{"formula": "reaction [Au(NH3)(H2O)]⁺(aq) ⇌ [Au(NH3)(OH)](aq) + H⁺(aq)", "xc": "ωB97M-V/C-PCM//B3LYP-D4 with no outer waters and a literature proton hydration energy", "remark": "the same calculation in ωB97M-V/SMD missed its lab check", "pKa at 25 °C": 2.4}
{"formula": "loss of H⁺ from the C6H16NO3⁺ cation to give neutral C6H15NO3 in water", "case": "ligand, in any protonation state: triethanolamine", "xc": "PBE0-D3(BJ)/SMD//B3LYP-D4 with 12 explicit outer waters", "remark": "the method's mean absolute error on like measurements is 1.6 log units", "pKa at 25 °C": 8.9}
{"formula": "the aqueous equilibrium C6H6O7²⁻ ⇌ C6H5O7³⁻ + H⁺", "case": "ligand, in any protonation state: citrate", "xc": "LC-ωPBE-D3(BJ)/SMD//B3LYP-D4 with no outer waters and a literature proton hydration energy", "remark": "the same calculation in ωB97M-V/SMD missed its lab check; the method's mean absolute error on like measurements is 3.8 log units", "pKa at 25 °C": 14.4}
{"formula": "reaction [Ru(C6H6O7)(H2O)4]⁺ ⇌ [Ru(C6H5O7)(H2O)3] + H2O + H⁺ in aqueous solution", "case": "ligand, in any protonation state: citrate", "xc": "r²SCAN-D4/SMD//B3LYP-D4 with 12 explicit outer waters", "remark": "the same calculation in ωB97M-V/SMD missed its lab check; the method's mean absolute error on like measurements is 2.6 log units", "pKa at 25 °C": -3.0}
{"formula": "the aqueous equilibrium [Cd(C2H3N3)(H2O)5]²⁺ ⇌ [Cd(C2H2N3)(H2O)5]⁺ + H⁺", "case": "ligand, in any protonation state: 1,2,4-triazole", "xc": "ωB97M-V/SMD//B3LYP-D4 with no outer waters and a literature proton hydration energy", "remark": "this method missed its lab check; the method's mean absolute error on like measurements is 4.1 log units", "pKa at 25 °C": 5.7, "standard Gibbs energy of reaction at 25 °C [kJ/mol]": 32.5}
{"formula": "[SbF3(OH)]⁻ + H2O = [SbF3(OH)2]²⁻ + H⁺ (aqueous)", "xc": "r²SCAN-D4/SMD//B3LYP-D4 with 12 explicit outer waters", "remark": "the same calculation in ωB97M-V/SMD missed its lab check; the method's mean absolute error on like measurements is 2.6 log units", "pKa at 25 °C": 7.1}
{"formula": "ionization of aqueous C2H8O7P2 to C2H7O7P2⁻ and H⁺", "case": "ligand, in any protonation state: 1-hydroxyethane-1,1-diphosphonate", "xc": "DLPNO-CCSD(T)/CBS//B3LYP-D4 plus ωB97M-V/SMD solvation with no outer waters and a literature proton hydration energy", "remark": "the same calculation in ωB97M-V/SMD missed its lab check; the method's mean absolute error on like measurements is 3.2 log units", "pKa at 25 °C": -2.0}
{"formula": "the aqueous equilibrium [VOCl2(OH)(H2O)2] ⇌ [VO2Cl2]⁻ + 2 H2O + H⁺", "xc": "ωB97M-V/SMD//B3LYP-D4 with 12 explicit outer waters", "remark": "this method missed its lab check; the method's mean absolute error on like measurements is 1.6 log units; a species may have a lower form", "pKa at 25 °C": 0.7, "standard Gibbs energy of reaction at 25 °C [kJ/mol]": 3.8}
{"formula": "ionization of aqueous C8H6O4 to C8H5O4⁻ and H⁺", "case": "ligand, in any protonation state: phthalate", "xc": "PBE0-D3(BJ)/SMD//B3LYP-D4 with no outer waters and a literature proton hydration energy", "remark": "the same calculation in ωB97M-V/SMD missed its lab check; the method's mean absolute error on like measurements is 3.8 log units", "pKa at 25 °C": 6.0}
{"formula": "dissociation of [Ag(H2O)4]⁺ into [Ag(OH)(H2O)], 2 H2O and H⁺ in aqueous solution", "xc": "r²SCAN-D4/SMD//B3LYP-D4 with 12 explicit outer waters", "remark": "the same calculation in ωB97M-V/SMD missed its lab check; the method's mean absolute error on like measurements is 2.6 log units", "pKa at 25 °C": 9.1}
{"formula": "the aqueous equilibrium [TiF(OH)3(H2O)2] ⇌ [TiF(OH)4]⁻ + H2O + H⁺", "xc": "ωB97M-V/C-PCM//B3LYP-D4 with no outer waters and a literature proton hydration energy", "remark": "the same calculation in ωB97M-V/SMD missed its lab check", "pKa at 25 °C": 5.9}
{"formula": "acid dissociation [MoCl(H2O)5]²⁺ ⇌ [MoCl(OH)(H2O)4]⁺ + H⁺ in water", "xc": "r²SCAN-D4/SMD//B3LYP-D4 with no outer waters and a literature proton hydration energy", "remark": "the same calculation in ωB97M-V/SMD missed its lab check; the method's mean absolute error on like measurements is 4.0 log units", "pKa at 25 °C": -0.1}